DFT results

When CaSn2Te3 (space group P-3m1) is calculated with MS0, the mean atomic volume is 32.5 Å^3/atom.
When Cd2HgSeTe2 (space group Cm) is calculated with Stillinger-Weber (force field), the lowest zone-centre optic mode frequency (negative when imaginary) is 55.98 cm-1.
When SrAg4Hg (space group P-6m2) is calculated with r2SCAN, the mean atomic volume is 22.3 Å^3/atom.
We ran r2SCAN on w-aluminium nitride (+1% [0001] uniaxial strain) and found that its average strain perpendicular to the loading direction is -0.184 %.
We ran PBEsol+DMFT on W2IrNi (space group P4/mmm) and found that its max. long-lived d moment (PM state) is 0.084 μB, its largest instantaneous d-electron local moment is 1.070 μB and its QP mass enhancement is 1.106.
We ran TM on Mn4Ni4BiSb3 (space group P-43m) and found that its net magnetization is 1.33 Bohr magnetons per atom.
We ran PET-OMAD-S (machine-learned potential) on Ti3GaC (space group Cmcm) and found that its mean atomic volume is 13.8 Å^3/atom.
When SrP3 (space group C2/m) is calculated with PET-OMat-S (machine-learned potential), the lowest zone-centre optic mode frequency (negative when imaginary) is 74.56 cm-1.
We ran r²SCAN+SOC on MgCdHg2Se4 (space group P3m1) and found that its mean atomic volume is 28.4 Å^3/atom.
When PtTeSe (space group Pmn21) is calculated with MACE-MPA-0 (machine-learned potential), the formation enthalpy is -0.30 eV atom⁻¹.
When NaMgAsO4 (space group I-4) is calculated with HSE06+BSE, the ground-state direct-exciton binding energy is 1.795 eV, the lowest bright exciton energy is 5.105 eV and the index of refraction at 589 nm (excitons included) is 1.647.
We ran PET-MAD-S 1.6 (machine-learned potential) on Cs2AcLaSeS3 (space group Pm) and found that its bulk elastic modulus is 38 GPa.